Calculated properties

Formula, Case, Functional, Remark, Initial-state part of the O 1s shift (relative to O bonded to 2 O in gaseous O3) [eV]
α-cristobalite SiO₂(101) with 4.9 Q³ silanols/nm², "O atom (in C4H12NO3Si; bonded to 2 O; accepting an H bond from O) of the adsorbed product of the step O-SiH2(NEt2)* + O3 → O-SiH2(NEtCHMe-OOOH)* (earlier: SiH2(NEt2)2 binds at O-H and loses NEt2 as HNEt2), coverage = 0.61/nm2", r²SCAN ΔSCF on r²SCAN+rVV10 geometries, not checked against measurements; the product may have lower forms, -4.21